Simulation summary

| Crystal | Symmetry | Case | Functional | Result |
|---|---|---|---|---|
| Sc5Si6 | Cmmm | - | r2SCAN meta-GGA | surface energy of the most stable facet and termination 1.02 J/m²; plan-view Si share of the lowest-surface-energy plane 51 % |
| Ca3Si4B12 | No. 65 | element: Si | r2SCAN meta-GGA | surface energy of the most stable facet and termination 1.02 J/m² |
| BaLa4Al3Si7 | No. 187 | - | r2SCAN meta-GGA | surface energy of the most stable facet and termination 0.64 J/m²; WF of the most easily formed facet in its most stable termination 3.03 eV |
| W8ZnSi | No. 129 | element: Si | r2SCAN meta-GGA | surface energy of the most stable facet and termination 0.94 J/m²; WF of the most easily formed facet in its most stable termination 4.32 eV; plan-view Si share of the lowest-surface-energy plane 0.00 % |
| KNa2LaPd6B2 | No. 191 | - | r2SCAN meta-GGA | surface energy of the most stable facet and termination 0.30 J/m²; WF of the most easily formed facet in its most stable termination 2.59 eV |
| LaThB4C2 | R-3m | - | r2SCAN meta-GGA | surface energy of the most stable facet and termination 0.82 J/m²; WF of the most easily formed facet in its most stable termination 3.28 eV |
| La2PF2 | No. 164 | - | DFT (PBEsol) | surface energy of the most stable facet and termination 0.40 J/m²; WF of the most easily formed facet in its most stable termination 2.26 eV |
| BaNb2O3 | No. 139 | - | r2SCAN meta-GGA | surface energy of the most stable facet and termination 0.58 J/m²; WF of the most easily formed facet in its most stable termination 1.07 eV |